Calculated properties

ScNi2P2 (P-3m1) by r2SCAN meta-GGA → volume per atom 14.3 Å³/atom
K2AgMnBr6 (C2/m) by r2SCAN+U+rVV10 → volume per atom 29.0 Å³/atom
FePd$_3$Pt$_4$ (#139) by r2SCAN meta-GGA → volume per atom 14.8 Å³/atom
MgMn$_5$Pd$_6$ (#65) by r2SCAN meta-GGA → volume per atom 14.9 Å³/atom
K$_3$Ac$_3$NpO$_8$ (#166) by r2SCAN meta-GGA → volume per atom 20.7 Å³/atom
NiTiVS4 (Cm) by r2SCAN meta-GGA → volume per atom 16.3 Å³/atom
Sr$_2$Pt$_4$InAl$_3$ (#115) by r2SCAN meta-GGA → volume per atom 20.6 Å³/atom
Pt$_3$CuSi$_5$ (#15) by r2SCAN meta-GGA → volume per atom 15.7 Å³/atom
Ba$_6$AmO$_8$ (#225) by r2SCAN meta-GGA → volume per atom 21.6 Å³/atom
Zr3Pd4Ge2Si2 (Immm) by r2SCAN meta-GGA → volume per atom 16.5 Å³/atom
RbFeUS$_3$ (#63) by r2SCAN meta-GGA → volume per atom 25.4 Å³/atom
Ca2Au4Zn3Ga (P-4m2) by r2SCAN meta-GGA → volume per atom 20.2 Å³/atom
BaCu$_6$Si$_2$ (#123) by r2SCAN meta-GGA → volume per atom 16.6 Å³/atom
CaMgPb (#62) by r2SCAN meta-GGA → volume per atom 27.8 Å³/atom
C26H16CuN4O4 (P-1) by r2SCAN+rVV10 → volume per atom 10.3 Å³/atom
V$_3$O$_3$(PO$_4$)$_2$ (#14) by r2SCAN+U → volume per atom 12.5 Å³/atom
CaMgAu$_2$Zn (#119) by r2SCAN meta-GGA → volume per atom 20.9 Å³/atom
Co6ZnP4 (P-6m2) by r2SCAN meta-GGA → volume per atom 11.1 Å³/atom
AgAuZnAl (F-43m) by r2SCAN meta-GGA → volume per atom 15.7 Å³/atom
Na$_3$TcCl$_8$ (#21) by r2SCAN+rVV10 → volume per atom 25.3 Å³/atom
CrNi$_2$ (#63) by r2SCAN meta-GGA → volume per atom 11.1 Å³/atom
LaAu$_3$Ge$_2$ (#12) by r2SCAN meta-GGA → volume per atom 20.8 Å³/atom
BaMg$_6$Au$_4$ (#187) by r2SCAN meta-GGA → volume per atom 21.6 Å³/atom
Cs$_2$CdI$_2$Cl$_2$ (#139) by r2SCAN+rVV10 → volume per atom 37.9 Å³/atom